PBEsol run on cubic MgZrRuRh (space group F-43m) (remark: without LO-TO splitting) finished: highest-frequency Γ mode without LO–TO splitting = 307 cm⁻¹
PET-MAD-S 1.6 (machine-learned potential) run on tetragonal Mg2NbPd3 (space group P4/mmm) (remark: without LO-TO splitting) finished: highest-frequency Γ mode without LO–TO splitting = 290 cm⁻¹
MACE-MPA-0 (machine-learned potential) run on hexagonal Na2AgAuTe2 (space group P-6m2) (remark: without LO-TO splitting) finished: highest-frequency Γ mode without LO–TO splitting = 149 cm⁻¹
PET-MAD-S 1.6 (machine-learned potential) run on orthorhombic FrRb4H5 (space group Immm) (remark: without LO-TO splitting) finished: highest-frequency Γ mode without LO–TO splitting = 699 cm⁻¹
MEAM (force field) run on rhombohedral Co3NiAl3 (space group R3m) (remark: doubtful: it relaxed to a cell whose proportions differ from the given one's by over 8%; without LO-TO splitting) finished: highest-frequency Γ mode without LO–TO splitting = 315 cm⁻¹
PET-OMat-S (machine-learned potential) run on tetragonal CaIr4Si2 (space group P42/mnm) (remark: without LO-TO splitting) finished: highest-frequency Γ mode without LO–TO splitting = 379 cm⁻¹
BEEF-vdW run on tetragonal Mg3AuZn2 (space group P4/mmm) (remark: without LO-TO splitting) finished: highest-frequency Γ mode without LO–TO splitting = 246 cm⁻¹
PBEsol run on Rb2Cd2OSe2 (space group C2/m) (remark: without LO-TO splitting) finished: highest-frequency Γ mode without LO–TO splitting = 562 cm⁻¹
SevenNet-l3i5 (machine-learned potential) run on cubic Rb2AcOsO6 (space group Fm-3m) (remark: without LO-TO splitting) finished: highest-frequency Γ mode without LO–TO splitting = 741 cm⁻¹
PBEsol run on tetragonal Sr2CoTcO6 (space group I4/m) (remark: not the ground state; without LO-TO splitting) finished: highest-frequency Γ mode without LO–TO splitting = 704 cm⁻¹
MACE-MPA-0+D3(BJ) (machine-learned potential) run on monoclinic SnZrBr6 (space group C2/m) (remark: without LO-TO splitting) finished: highest-frequency Γ mode without LO–TO splitting = 215 cm⁻¹
PBEsol run on cubic Mo3Zn2N (space group P4132) (remark: without LO-TO splitting) finished: highest-frequency Γ mode without LO–TO splitting = 598 cm⁻¹
r2SCAN run on Fe4CoPdNi2 (space group I4mm) (remark: without LO-TO splitting) finished: highest-frequency Γ mode without LO–TO splitting = 289 cm⁻¹
PBEsol run on tetragonal Sr2TiO3F2 (space group P4/nmm) (remark: without LO-TO splitting) finished: highest-frequency Γ mode without LO–TO splitting = 878 cm⁻¹
PBEsol run on monoclinic Ba2GeNAs (space group P21/m) (remark: without LO-TO splitting) finished: highest-frequency Γ mode without LO–TO splitting = 650 cm⁻¹
PET-OMat-S (machine-learned potential) run on trigonal Zr2NbCN2 (space group P-3m1) (remark: without LO-TO splitting) finished: highest-frequency Γ mode without LO–TO splitting = 584 cm⁻¹
PBEsol run on Sc3IrGa5 (space group P-62m) (remark: without LO-TO splitting) finished: highest-frequency Γ mode without LO–TO splitting = 248 cm⁻¹
PBEsol run on tetragonal Pb5SSe3Te (space group I4mm) (remark: without LO-TO splitting) finished: highest-frequency Γ mode without LO–TO splitting = 191 cm⁻¹
PET-OMat-S (machine-learned potential) run on cubic MgHfNiZn (space group F-43m) (remark: without LO-TO splitting) finished: highest-frequency Γ mode without LO–TO splitting = 272 cm⁻¹
MACE-MPA-0 (machine-learned potential) run on Sr2NbO4 (space group I4/mmm) (remark: without LO-TO splitting) finished: highest-frequency Γ mode without LO–TO splitting = 556 cm⁻¹
PBEsol run on trigonal Al3BN2P2 (space group P3m1) (remark: without LO-TO splitting) finished: highest-frequency Γ mode without LO–TO splitting = 867 cm⁻¹
MACE-MPA-0 (machine-learned potential) run on Pt3In8Ga (space group Pm-3m) (remark: without LO-TO splitting) finished: highest-frequency Γ mode without LO–TO splitting = 152 cm⁻¹
PET-OMat-S+D3(BJ) (machine-learned potential) run on rhombohedral Cu2SnCl6 (space group R-3) (remark: without LO-TO splitting) finished: highest-frequency Γ mode without LO–TO splitting = 288 cm⁻¹
PBEsol run on tetragonal ordered Zr0.5Ti0.5Fe (space group P4/mmm) (remark: without LO-TO splitting) finished: highest-frequency Γ mode without LO–TO splitting = 340 cm⁻¹